1. a-InGaZnO4, In atom (bonded to 6 O; 2.97 Å from the defect) at interstitial H (charge -1; as H on metal; nearest metals Ga at 1.8 Å, In at 2.0 Å, Ga at 2.9 Å, In at 2.9 Å and In at 3.0 Å): r²SCAN (remark: such values missed their lab check, which had only other elements; a learned potential made the glass; usually not the lowest form at this charge) ¹¹⁵In quadrupole coupling C_Q (eQV_zz/h) -135 MHz, electric-field-gradient (EFG) asymmetry η 0.79
2. amorphous In2O3, In atom (bonded to 6 O; 3.84 Å from the defect) at an O vacancy holding one H (charge +1; as H on metal; the missing O was bonded to 3 In; nearest metals In at 1.9 Å, In at 2.3 Å, In at 2.4 Å, In at 3.4 Å and In at 4.0 Å): r²SCAN (remark: such values missed their lab check, which had only other elements; a learned potential made the glass) ¹¹⁵In quadrupole coupling C_Q (eQV_zz/h) -193 MHz, electric-field-gradient (EFG) asymmetry η 0.57